amorphous La2Si2O7, reaction La-O + H2 → La-H + H-O of one molecule with one La-O bond, at one 2.64 Å bond picked as typical, with the attacked La bonded to 8 O, and the leaving O to 1 Si and 3 La at angles of 94°, 98° and 113° to the bond, with the molecule beside it, before it reacts by r2SCAN+rVV10 (remark: a learned potential made the glass) => net atomic charge on the attacked La (Bader) 2.21 e, Bader effective charge of the departing O atom -1.55 e, QTAIM charge of the molecule's attacking H atom 0.07 e, q_Bader(transferred H) -0.09 e